r2SCAN+rVV10 run on CmHI2 (space group R3m) finished: electrons per atom (filled shells, Cm 6d) = 2.1, electrons per atom (filled shells, Cm 5f) = 7.1, band centre from the valence band top (filled shells, Cm 5f) = -2.39 eV, electrons per atom (filled shells, H 1s) = 1.1, band centre from the valence band top (filled shells, H 1s) = -2.49 eV, electrons per atom (filled shells, I 5p) = 5.1
r2SCAN+U run on Cl8 Cr1 Na6 (space group I4/mmm) finished: volume = 23 Å³ per atom
r2SCAN meta-GGA run on Cr1 Ga3 Pt12 (space group P4/mmm) finished: sizes of spin moments (with spin-orbit coupling, Cr) = 3.05 μB
r2SCAN meta-GGA run on Fe1 Mn2 Ti3 (space group P4/mmm) finished: unscreened plasma energy of free electrons = 4.60 eV, least unscreened plasma energy over polarisations = 4.16 eV, lowest plasmon = 9.89 eV, sunlight absorbed by an opaque piece = 43 %, daylight through a 10 nm film = 26 %, width of hyperbolic range = 0.00 eV
r2SCAN meta-GGA run on Rh4Zn3Si (space group R-3m) finished: absorption of a small sphere in water (400 to 700 nm) = 17 μm²/μm³, absorption of a small sphere in water (700 to 1350 nm) = 7.5 μm²/μm³
r2SCAN meta-GGA run on Ga2 Mn1 Ni2 (space group P-3m1) finished: magnetisation = 0.68 T, spin polarisation at Fermi level = 16 %
r2SCAN meta-GGA run on Cu5 Ga2 Zn1 (space group P4/mmm) finished: formation energy = -0.1 eV per atom
r2SCAN meta-GGA run on Pd15 Sn4 V1 (space group P4/mmm) finished: states at Fermi level with spin-orbit coupling = 0.22 per eV per atom
r2SCAN+rVV10 shifted to the HSE06 gap run on uzonite (As4S5) finished: refractive index at 589 nm (along a) = 2.67, refractive index at 589 nm (along b) = 2.84, refractive index at 589 nm (perpendicular to the ab plane) = 2.84
r2SCAN+U run on F8 Ga1 Na2 V1 (space group Cmmm) finished: site moments (V) = 1.50 μB
r2SCAN meta-GGA run on Al1 Cu1 Zr1 (space group Imma) finished: plasma frequency = 3.77 eV, rms Fermi velocity = 4.15 ×10⁵ m/s, resistivity times mean free path = 15.4 ×10⁻¹⁶ Ω m², lowest plasma frequency = 3.40 eV, highest plasma frequency = 4.21 eV, resistivity times mean free path along best axis = 12.8 ×10⁻¹⁶ Ω m²
r2SCAN meta-GGA run on Al2 Ga1 Y3 (space group P-3m1) finished: volume = 23 Å³ per atom